DFT results

Calculations on the reaction Ru(chd)(CO)3* → Ru(cyclo[CH2CHCHCHCHCH])(CO)3* + H* on Ru(10-15) (chd: 1,3-cyclohexadiene) with RPBE//rev-vdW-DF2 (remark: the barrier may be far too high, as the path may not begin at the reactant's lowest pose; it probably has a faster way to split) yield an activation energy from the adsorbed reactant of 1.72 eV.
Calculations on a SnS<sub>2</sub>/CuGaP<sub>2</sub>Se<sub>6</sub> heterostructure (monolayer on polar monolayer) (√3×√3 on 1×1 cells, rotated by 30°, the polar layer strained to fit, as the polar layer's dipole switches from away from SnS2 to toward it) with HSE06 on r²SCAN+rVV10 geometries (remark: not checked against measurements) yield a change in valence band alignment (VBM of SnS<sub>2</sub> referenced to the polar layer's VBM) of -0.279 eV, a change in ΔE<sub>C</sub> (E<sub>C</sub> of SnS<sub>2</sub> minus E<sub>C</sub> of the polar layer) of -0.244 eV and a change in the site-averaged electrostatic potential difference (SnS<sub>2</sub> minus polar layer) of 0.305 V.
With RPBE//rev-vdW-DF2, we obtain for the reaction Hf(CH3)2Cp2* → Hf(CH3)2(Cp)* + (Cp)* on Hf/N-terminated HfN(100) (remark: the saddle is mainly another motion than the bond's breaking) an E<sub>a</sub>,app (from the gas-phase reactant) of 1.87 eV.
Calculations on the Ag-P pair (AgCd–PTe) in zinc-blende CdTe (charge +2, atom: P with 1 Ag at 2.33 Å and 2 Te at 2.58 Å, part of the defect) with HSE06 ΔSCF on r²SCAN geometries (remark: such values missed their lab check, which had only other elements) yield a P 2p core-level shift with respect to P_Te in the -1 charge state of 2.36 eV.
Calculations on the reaction Si3H8* → SiH3SiHSiH3* + H* on Si-terminated NiSi2(111) precovered with 1.7 PF3 per nm² (1.15 nm² cell) with harmonic transition-state theory on rev-vdW-DF2 (remark: this method missed its lab check on clean surfaces' barriers; an adsorbed state may be short-lived) yield a lg(k<sub>rev</sub>/s⁻¹) at 300 °C, site-normalised, unit coverages of 0.1.
Calculations on Hf on Si's site next to Si on N's site in β-Si3N4 (P63/m) (charge 0, spin 1/2, on the N site with 3 Si at a mean 1.74 Å, about C1 symmetry, nucleus: Si with 4 N at 1.71 to 1.73 Å, 5.14 Å from the atom with the most spin) with r²SCAN on HSE06 geometries yield a Voronoi spin population of the atom of 0.005 electrons.
Calculations on the reaction O-SiH2(NHtBu)* + H2O → O-SiH2(OH)* + tBuNH2 (co-reactant's ligand exchange; following O-H* + SiH2(NHtBu)2 → O-SiH2(NHtBu)* + tBuNH2; the grafted Si is bonded to one O of the surface) on hydroxylated α-phase Al<sub>2</sub>O<sub>3</sub>(0001) at 15.3 bridging OH per nm² (1.37 nm² cell) with RPBE//r²SCAN+rVV10 (remark: not checked against measurements) yield an E(pre-reaction complex) − E(surface) − E(gas-phase reactant) of -0.26 eV, an E<sub>rxn</sub> (non-interacting reactants to non-interacting products) of -0.66 eV, a reaction energy ΔE at the best site sampled, with reactants and products at infinite separation of -0.79 eV, a reaction energy ΔE<sub>r</sub> before product desorption, referenced to the separated reactants of -0.54 eV and a ΔE<sub>des</sub> (gaseous product) of -0.12 eV.
With r²SCAN on HSE06 geometries, we obtain for the Al-La pair (AlZr–LaZr) in HfZrO<sub>4</sub> (Pc) (polar orthorhombic phase, Hf and Zr in alternate (001) planes, charge -1, spin 1/2, about C1 symmetry, nucleus: Hf with 7 O at 2.05 to 2.30 Å, 2.14 Å from the atom with the most spin) (remark: this charge is never the stable one) a Voronoi spin population of the atom of 0.004 electrons.
Calculations on the aqueous oxidation of the Si-P bond of SiH2(OH)-PH2 (a cluster model of phosphorus-doped silicon) by H2O2 with HCl (3 further explicit waters, etchant at 1 mol/L, its parts already together, multistep oxidation) with ωB97M-V/C-PCM//B3LYP-D4 (remark: this method missed its lab check) yield a Gibbs free energy of activation ΔG‡ at 25 °C for the greatest climb from the reactants or any previously reached minimum of 98.6 kJ mol⁻¹ and a log10 of the Eyring rate constant per bond (s⁻¹) at 25 °C and 1 M preassociated etchant of -4.5.
With DFT-HSE06, we obtain for the F-vacancy pair (FO–VO) in zircon-type ZrSiO<sub>4</sub> (charge -2, spin 1/2, about Cs symmetry, nucleus: Zr with 6 O at 2.11 to 2.33 Å and 1 F at 2.26 Å, 3.38 Å from the atom with the most spin) (remark: not checked against measurements) a quadrupolar coupling constant of ⁹¹Zr of -27.3 MHz and a η<sub>Q</sub> of 0.09.
Calculations on B at the C position neighboring vanadium at the Si position in 4H-SiC (4H polytype, charge 0, on the C site with 4 Si at 1.89 Å and the Si site with 4 C at 1.88 to 1.89 Å, atom: C with 3 Si at 1.88 to 1.89 Å and 1 V at 1.94 Å, 1.9 Å from the defect) with r²SCAN ΔSCF (remark: such values missed their lab check) yield a carbon 1s core-electron binding energy minus its value at the same site in the defect-free lattice of -0.20 eV, a C 1s core-level shift with respect to the site-averaged pristine bulk value of -0.23 eV, an initial-state component of the carbon 1s XPS chemical shift, referenced to the same crystallographic site in the defect-free host of 0.05 eV and a ΔE<sub>B</sub>(C 1s) due to final-state effects (vs. the same site in the pristine host) of -0.25 eV.
Calculations on the gas-phase dissociative electron attachment e⁻ + SbCl2(NEtMe) → SbCl(NEtMe) + Cl⁻ with ωB97M-V//ωB97X-D3(BJ) (remark: not checked against measurements) yield a thermochemical reaction threshold ΔE(0 K) of -0.09 eV.
Calculations on the aqueous cleavage of the B-N bond of B(NH2)(OH)-NHB(NH2)2 (a cluster model of boron nitride) by water (3 further explicit waters, in pure water, associative path) with ωB97M-V/SMD//B3LYP-D4 (remark: this method missed its lab check) yield a gas-phase electronic contribution to the activation free energy at 25 °C of 27.7 kJ mol⁻¹, a contribution of implicit solvation to the free energy of activation at 25 °C of 6.0 kJ mol⁻¹, a ZPE correction to the activation free energy at 25 °C of 1.6 kJ mol⁻¹, a thermal enthalpy term ΔH‡_therm of the Gibbs energy of activation at 25 °C of -6.4 kJ mol⁻¹ and an entropy term (-TΔS) of the free energy barrier at 25 °C of 56.9 kJ mol⁻¹.
With rev-vdW-DF2, we obtain for the band of the scissor of CH2 bonded to two C (mixed with the bend of CH bonded to two C and Ir; C-C stretch of CH bonded to two C and Ir; 5 modes per cell) at the reacting site after the step O-H* + Ir(EtCp)(cod) → O-Ir(cod)* + EtCpH (cod = 1,5-cyclooctadiene) on α-cristobalite SiO2(101) with 4.9 single silanols per nm² (1.6 nm² cell) (remark: such values missed their lab check in r2SCAN+rVV10; the product may have lower forms) a harmonic band position averaged over modes with intensities as weights of 1432 cm-1.
With DD-PBE0 on HSE06 geometries, we obtain for the Hf-vacancy pair (HfGe–VO) in hexagonal GeO<sub>2</sub> (charge +1, spin 1/2, about C1 symmetry, nucleus: Hf with 5 O at 1.88 to 2.40 Å, part of the defect, 4.49 Å from the atom with the most spin) (remark: this charge is never the stable one) a Voronoi spin population of the atom of 0.000 electrons.
Calculations on the gas-phase silylation W((CH3)3CN)2(N(CH3)2)2 + SiH4 → W((CH3)3CN)2(N(CH3)2)(SiH3) + HN(CH3)2 with PBE0-D3(BJ)//ωB97X-D3(BJ) (remark: not checked against measurements) yield a ΔH‡ (298 K, singlet path, vs. separated reactants) of 116.3 kJ mol⁻¹.